r2SCAN predicts that a Ga atom (bonded to 4 O at 1.82 to 1.90 Å) (the higher in coupling of 2 such) in a-GaZnO (Ga:Zn = 1:1) (defect-free, quenched sample 6) (remark: such values missed their lab check; a learned potential made the glass) has a gallium-71 quadrupolar coupling C_Q of 24.7 MHz and an electric field gradient asymmetry parameter of 0.55.

LAK on r2SCAN geometries predicts that a Ga atom (bonded to 4 O; 2.87 Å from the defect) at interstitial H (charge -1; as H on metal; nearest metals In at 1.9 Å, In at 2.0 Å, Zn at 2.7 Å, Ga at 2.9 Å and In at 3.4 Å) in amorphous In-Ga-Zn oxide (In:Ga:Zn = 3:1:1) (remark: such values missed their lab check; a learned potential made the glass; usually not the lowest form at this charge) has a gallium-71 quadrupolar coupling C_Q of -19.6 MHz.